1. SrSi on Si(111), with segregated Se: r²SCAN γ_int -0.24 J/m^2
2. Ti3Cu4 on a Ga2AsP(001) substrate: r²SCAN γ_int -0.31 J/m^2
3. YCu2 on a GaN(0001) substrate: r²SCAN γ_int 0.06 J/m^2
4. TiCu2Al on a ZnO(0001) substrate: r²SCAN γ_int -1.37 J/m^2
5. Hf2Ga on a diamond(110) substrate: r²SCAN γ_int 2.87 J/m^2
6. ZrRuSi on a GaSb(001) substrate: r²SCAN γ_int 1.10 J/m^2
7. CoSn2 on an AlGaN2(10-10) substrate: r²SCAN γ_int 1.71 J/m^2
8. Ca3Au on a SiGe(001) substrate: r²SCAN γ_int -0.49 J/m^2
9. ZrSi2 on a Si(110) substrate, with Er segregation: r²SCAN γ_int 0.49 J/m^2
10. RhIn on a GaAs(001) substrate: r²SCAN γ_int 0.92 J/m^2
11. Lu3Si5 on a H-terminated diamond(111) substrate: r²SCAN γ_int 0.24 J/m^2
12. LaSi on a Ga2AsSb(001) substrate: r²SCAN γ_int -0.46 J/m^2
13. ErH2 on a Si(001) substrate: r²SCAN γ_int 0.41 J/m^2
14. TiSi on a Si(001) substrate, with Zr segregation: r²SCAN γ_int 1.18 J/m^2
15. Mo on an InAlP2(001) substrate: r²SCAN γ_int 0.68 J/m^2
16. Ir2Si on Si(110), with segregated Ge: r²SCAN γ_int -0.22 J/m^2
17. TiSb on a Si(001) substrate: r²SCAN γ_int 0.75 J/m^2
18. IrSi on an AlN(10-10) substrate: r²SCAN γ_int 2.26 J/m^2
19. Mo on a BP(110) substrate: r²SCAN γ_int 1.83 J/m^2
20. Ni4B3 on a Ge(110) substrate: r²SCAN γ_int 0.95 J/m^2
21. Pt3Ga on a GaN(000-1) substrate: r²SCAN γ_int 0.79 J/m^2
22. RuZn3 on a 4H-SiC(0001) substrate: r²SCAN γ_int 1.31 J/m^2
23. Cr on an AlP(110) substrate: r²SCAN γ_int 1.22 J/m^2
24. TiAl2 on a Ge(110) substrate: r²SCAN γ_int 1.01 J/m^2